DFT results

BEEF-vdW gives PdPtSi3 (P63mc) (compare: mixture) an E<sub>f</sub> (BEEF-vdW) of -0.308 eV/atom, a BEEF-vdW ensemble spread in E<sub>form</sub> of 0.136 eV/atom, a spread in the energy relative to the mixture of competing phases of 28 meV atom⁻¹ and a share of ensemble functionals that energetically favor it over the mixture of competing phases of 0.0 %.
BEEF-vdW gives ordered Ba<sub>0.5</sub>Sr<sub>0.5</sub>Al<sub>3</sub> (Pmm2, #25) (compare: mixture) an E<sub>f</sub> (BEEF-vdW) of -0.225 eV/atom, a BEEF-vdW ensemble spread in E<sub>form</sub> of 0.169 eV/atom, a spread in the energy relative to the mixture of competing phases of 20 meV atom⁻¹ and a share of ensemble functionals that energetically favor it over the mixture of competing phases of 9 %.